Calculated properties

formula  symmetry  case  theory  calculated E<sub>g</sub> [eV]
SrLiNaSiO<sub>4</sub>  I-4  under biaxial strain of -2% in the (001) plane  r2SCAN+D4  5.57
PtPdNi2Si2  P4mm  -0.8% uniaxial strain along [001]  HSE06 hybrid DFT  0.00
WTa<sub>2</sub>Ti  P4/mmm  lattice parameters set to TiTa<sub>2</sub>Cr values  DFT-LDA  0.00
full-Heusler SnCo<sub>2</sub>Sc  -  -  HSE06 hybrid DFT  0.00